Calculated properties

Task: estimate the MACE-MPA-0 (machine-learned potential) result for orthorhombic Ti₃MoCN (space group Amm2, orthorhombic).
Answer: formation energy per atom -0.91 eV atom⁻¹

Task: estimate the PBEsol result for LiVSe2 (space group R3m).
Answer: Debye temperature from elastic wave velocities 386.4 K

Q: What does CHGNet 0.3.0+D3(BJ) (machine-learned potential) give for MgZnSSe (space group R3m) (+1% biaxial strain in the (10-10) plane)?
A: The E(ε) − E(0) is 0.553 meV/atom and the avg. in-plane stress (+ = tension) is 0.419 GPa.

Task: estimate the PBEsol result for orthorhombic MnFe₅Co₂ (space group Pmmm, orthorhombic) (lattice parameters set to MnFe₅Pd₂ values).
Answer: net magnetic moment μ 2.40 μ_B/atom

Task: estimate the PBEsol+DMFT result for tetragonal Mn₄FePtNi₄ (space group P4mm, tetragonal).
Answer: largest paramagnetic-state d-shell local moment at long times 3.558 μ_B and maximum instantaneous local moment of a d shell 3.709 μ_B

Task: estimate the r2SCAN result for tetragonal TaNbPd (space group P4/nmm, tetragonal) (-1.5% biaxial strain parallel to (001)).
Answer: perpendicular strain ε_⊥ along the (001) normal 1.688 %

Q: What does PBEsol give for tetragonal Pt₃Ni₄Cu (space group I4/mmm, tetragonal) (under 15 GPa pressure)?
A: The volume is 11.7 Å³ per atom.

Q: What does Stillinger-Weber (force field) give for CdZn3Te4 (space group P-4m2)?
A: The shear modulus (VRH average) is 20.09 GPa, the VRH Young's modulus is 53.10 GPa, the single-crystal elastic constant C11 is 82.57 GPa, the single-crystal elastic constant C12 is 30.56 GPa, the single-crystal elastic constant C13 is 37.51 GPa and the single-crystal elastic constant C33 is 69.38 GPa.